formula, system, method, remark, quadrupole coupling C_Q of ¹⁷O [MHz]
amorphous indium-gallium oxide (1:2 In:Ga), "O atom (bonded to 2 In and 1 Ga; to 2 In and 2 Ga without the defect; 3.10 Å from the defect) at interstitial H (charge +1; as a hydroxyl; nearest metals Ga at 2.2 Å, Ga at 2.4 Å, Ga at 2.5 Å, In at 2.9 Å and Ga at 3.3 Å)", HSE06 on r2SCAN geometries, such values missed their lab check; a learned potential made the glass, 4.68